Calculated properties

Cs3RbNi2O4 (Amm2) was studied in PBEsol, where its V/N equals 25 Å3/atom. BaMgCu (P4/nmm, tetragonal) was studied in HSE06, where its V/N equals 32 Å3/atom. Hg4LaCd (P4/mmm) was studied in PET-OMAD-S (machine-learned potential), where its K0 equals 51 GPa. Within PBEsol, Sr2PtH4 (I4/mmm, tetragonal) (+2% (001) biaxial strain) is found to have a min. optical phonon freq. at Γ (imag. as negative) of 80.72 cm⁻¹. Within r²SCAN, In2Ga2AlP5 (I-4m2, tetragonal) is found to have a theoretical band gap Eg of 1.8 eV. LaTiBiO6 (P312, trigonal) was studied in PBEsol, where its min. optical phonon freq. at Γ (imag. as negative) equals 71.53 cm⁻¹. Within r²SCAN, ScIn3AlN5 (R3m) (+1% uniaxial strain along [1-100]) is found to have a theoretical band gap Eg of 0.8 eV. As2SnSe5 (P1, triclinic) was studied in TM, where its electron band mass equals 0.55 m_e. Within r²SCAN, CuRh2 (P-3m1) is found to have a DOS within ~0.2 eV of EF of 1.145 states/eV per atom, a Fermi-surface average of vF of 3.935 10⁵ m/s, an isotropically averaged Drude plasma energy of 7.084 eV, an in-plane Drude plasma frequency of 7.445 eV, a Drude ħω_p (c-axis component) of 6.300 eV and a directionally averaged resistivity–mean free path product of 5.774 10⁻¹⁶ Ω m². CaSnN2 (I-42d, tetragonal) was studied in vdW-DF-cx, where its hole effective mass (harmonic mean over directions) equals 0.640 m_e. Within HSE12s, MgCdPbZnSe4 (I-4, tetragonal) (+2% axial strain along [110] at fixed cross-section) is found to have a theoretical band gap Eg of 1.9 eV. TaSiSb (P4/nmm, tetragonal) was studied in r²SCAN, where its 300 K lattice-scattering resistivity in the basal plane equals 25.49 micro-ohm cm, its phonon-limited resistivity along the c axis at 300 K equals 39.53 micro-ohm cm, its electron-phonon mass enhancement parameter λ equals 0.159 and its electronic MFP λe (T = 300 K) equals 14.74 nm.